Computed values

Q: What does DFT-r2SCAN give for the (10-11) surface of La2Ni3Ru (space group R-3m) (ending in half a plane of Ni over La)?
A: The tensile surface stress averaged over directions is 3.2 N/m.

Q: What does DFT-r2SCAN give for Hf in dilute solid solution in alpha-IrSn<sub>4</sub> (remark: it replaces Sn; with a chemical potential of 0.0 eV for the replaced atom)?
A: The heat of solution from its element is -0.63 eV.

Task: estimate the DFT-r2SCAN result for the (10-10) surface of ScZrIn (space group P63/mmc) (ending in ScIn over 2 Zr).
Answer: surface energy 1.50 J/m²

Task: estimate the r2SCAN+rVV10 result for a neutral vacant Pt site (Va<sub>Pt</sub>) in BaPtSb (space group No. 187) (Pt-rich).
Answer: unrelaxed formation energy 1.15 eV and change of net moment 0.0 μB